Computed values

* AgAs2Ba4NaTe2 (Pmmn, orthorhombic), (032) slab: r²SCAN+rVV10 surface energy γ 0.64 J/m2
* Cu15Nb4S20Ta (P-42m, tetragonal), (001) slab, terminated at a different atomic plane: DFT-r2SCAN (remark: may be polar) surface energy γ 0.62 J/m2
* Ru5OsAl7 (I4mm), (001) surface: DFT-r2SCAN surface energy γ 1.49 J/m2
* Mo15N16 (Cm, monoclinic), (130) slab: DFT-r2SCAN surface energy γ 2.27 J/m2
* H3O4RbTi (R-3, rhombohedral), (0001) slab: DFT-r2SCAN surface energy γ 0.24 J/m2
* CuGePt14 (P2, monoclinic), (11-2) slab: DFT-r2SCAN surface energy γ 1.74 J/m2
* orthorhombic BeN2Si (Pna21, orthorhombic), (210) slab: DFT-r2SCAN (remark: may be polar) surface energy γ 2.79 J/m2
* HfLu7O48SbW11 (P1, triclinic), (010) slab: DFT-r2SCAN surface energy γ 0.46 J/m2
* NNaO3 (P4332, cubic), (311) slab: r²SCAN+rVV10 surface energy γ 0.20 J/m2
* Al3O6Re (R-3, rhombohedral), (01-12) slab: DFT-r2SCAN surface energy γ 1.64 J/m2
* CoFeGeSbTa2 (I212121, orthorhombic), (103) slab, without spin polarization: r²SCAN+rVV10 surface energy γ 2.80 J/m2
* Ga3IrNi2 (P-3m1, trigonal), (10-10) slab, without spin polarization: DFT-r2SCAN surface energy γ 1.22 J/m2
* BiBr4Cu (P4122, tetragonal), (110) slab: DFT-r2SCAN surface energy γ 0.12 J/m2
* Ge3O8Ti (C2/m, monoclinic), (100) slab: DFT-r2SCAN surface energy γ 1.09 J/m2
* Rh2Si3Te3 (R-3, rhombohedral), (10-11) slab: r²SCAN+rVV10 surface energy γ 1.02 J/m2
* Pt5Al (P-62m), (0001) surface: DFT-r2SCAN surface energy γ 1.55 J/m2